1. tetragonal CoPtNi$_{3}$Al$_{3}$(110) slab in P4mm, #99, 6.0 Å thick film: r2SCAN γ$_{surf}$ 2.01 J/m^2
2. triclinic Ti$_{2}$PdS$_{6}$ in P$\bar{1}$, #2: optB88-vdW electron band mass 0.31 m_e
3. tetragonal KLiCrO$_{4}$(100) slab in I$\bar{4}$, #82, 13.8 Å thick film: r2SCAN γ$_{surf}$ 0.25 J/m^2
4. Mg3Y3Ir2Zn in P31m, Zr substituting for Y, 1 in 9: r2SCAN+rVV10 (remark: doubtful: it includes the strain energy of another functional's geometry) ΔE$_{sub}$ 0.42 eV
5. monoclinic Sc$_{4}$CuTe in P2$_{1}$/m, #11, phosphorus substituting for tellurium (P$_{\mathrm{Te}}$), P doping level: 12.5%: r2SCAN density of states N(E) averaged over approximately E$_{F}$ ± 0.4 eV 0.955 states/eV per atom
6. Co3Zn in P4/mmm, (110) surface, 8.9 Å film: HSE06 (remark: doubtful: the cells may be in different spin or electronic states, so their differences needn't come from the stated change) net magnetization 1.36 μB/atom
7. hexagonal Zr$_{6}$CuTe$_{2}$(10$\bar{1}$0) slab in P$\bar{6}$2m, #189, 6.6 Å thick film: r2SCAN+SOC density of states N(E) averaged over approximately E$_{F}$ ± 0.2 eV 1.347 states/eV per atom
8. cubic WMnFeAl(110) slab in F$\bar{4}$3m, #216, 8.2 Å thick film: SOGGA net magnetization 0.46 μB/atom
9. Ta in Im-3m, Cu substituting for Ta, 1 in 32: r2SCAN (remark: doubtful) density of states N(E) averaged over approximately E$_{F}$ ± 0.4 eV 1.179 states/eV per atom
10. monoclinic Hf$_{3}$Zr$_{2}$C$_{2}$N$_{3}$ in C2/m, #12: r2SCAN unit cell dimension a 5.638 Å, lattice parameter b 3.252 Å, cell length c 13.39 Å
11. HfPt5Al in P4/mmm: r2SCAN+rVV10 density of states N(E) averaged over approximately E$_{F}$ ± 0.4 eV 0.322 states/eV per atom
12. cubic VCo in Pm$\bar{3}$m, #221: r2SCAN+rVV10 mean atomic volume 11.9 Å³ per atom
13. Fe5CoNi4 in P4/mmm: HSE06 calculated band-gap energy 0.00 eV
14. tetragonal Pt$_{7}$AlGe$_{2}$(100) slab in I4/mmm, #139, 7.9 Å thick film: HSE06 density of states N(E) averaged over approximately E$_{F}$ ± 0.2 eV 0.366 states/eV per atom
15. tetragonal YScInN$_{3}$ in P4/nmm, #129, neutral vacant yttrium site (Va$_{\mathrm{Y}}$), 48-atom cell, μ$_{i}$ = μ$_{i}$(pure element): PBEsol energy of formation 8.95 eV
16. Hf3Ir3GaGe2 in P-62m, (10-10) surface, 22.5 Å film: PBEsol γ$_{surf}$ 2.65 J/m^2
17. orthorhombic NbW$_{2}$Mo(010) slab in Immm, #71, 4.5 Å thick film: r2SCAN density of states N(E) averaged over approximately E$_{F}$ ± 0.2 eV 1.178 states/eV per atom
18. rhombohedral LuBiO$_{2}$ in R$\bar{3}$m, #166: MACE-MPA-0 (machine-learned potential) ΔE$_{f}$ -2.65 eV per atom
19. tetragonal Mg$_{5}$IrPd$_{4}$ in P4/mmm, #123: HSE06 density of states N(E) averaged over approximately E$_{F}$ ± 0.4 eV 0.230 states/eV per atom
20. Sr$_{3}$Au$_{2}$Ge$_{2}$, (001)-oriented slab, slab thickness of about 14 Å, surface indexed in the ordered cell: PBEsol density of states N(E) averaged over approximately E$_{F}$ ± 0.2 eV 0.845 states/eV per atom
21. hexagonal Ta$_{2}$Fe$_{3}$Sn in P6$_{3}$/mmc, #194: PBEsol+DMFT largest persistent d-electron local moment in the paramagnet 1.250 Bohr magnetons, largest instantaneous d-electron local moment 2.100 Bohr magnetons
22. monoclinic CaRuBi$_{2}$O$_{8}$ in P2/m, #10, neutral vacant oxygen site (Va$_{\mathrm{O}}$) (site 1 of 3), 24 atoms/cell: LDA density of states N(E) averaged over approximately E$_{F}$ ± 0.4 eV 0.452 states/eV per atom
23. tetragonal ordered W$_{0.5}$Mo$_{0.5}$Al(110) slab in P4mm, #99, 6.8 Å thick film: mBEEF density of states N(E) averaged over approximately E$_{F}$ ± 0.2 eV 0.652 states/eV per atom
24. Sc2SbSe in C2/m: PET-MAD-S 1.6 (machine-learned potential) mean atomic volume 22.9 Å³ per atom
25. tetragonal VIr$_{2}$(101) slab in I4$_{1}$/amd, #141, 11.2 Å thick film: PBEsol γ$_{surf}$ 3.48 J/m^2
26. monoclinic Y$_{7}$Ga$_{3}$N$_{2}$ in P2/m, #10, aluminum substituting for gallium (Al$_{\mathrm{Ga}}$) (16-fold site), 1-in-6 replacement: r2SCAN ΔE$_{sub}$ 0.36 eV
27. tetragonal Y$_{2}$PtN$_{2}$ in I4/mmm, #139, neutral vacant nitrogen site (Va$_{\mathrm{N}}$), 25 atoms/cell: HSE06 density of states N(E) averaged over approximately E$_{F}$ ± 0.4 eV 0.148 states/eV per atom
28. monoclinic Zr$_{2}$TiSn$_{2}$Se$_{10}$ in C2/m, #12, ultrathin sheet, N = 2 layers: rVV10 energy of cleavage 0.40 J/m^2
29. trigonal SnP$_{2}$O$_{6}$F$_{2}$ in P$\bar{3}$, #147, ultrathin sheet, N = 2 layers: rev-vdW-DF2 calculated lowest direct bandgap 4.615 eV
30. V5Se4 in I4/m: OFR2 density of states N(E) averaged over approximately E$_{F}$ ± 0.2 eV 0.736 states/eV per atom
31. MgGa2SiAs4 in I-42m, (100) surface, 5.8 Å film: PBEsol (remark: doubtful) E$_{vac}$ − E$_{F}$ 4.49 eV
32. rhombohedral SrMgAgZn(11$\bar{2}$0) slab in R3m, #160, 7.0 Å thick film: r2SCAN density of states N(E) averaged over approximately E$_{F}$ ± 0.2 eV 0.511 states/eV per atom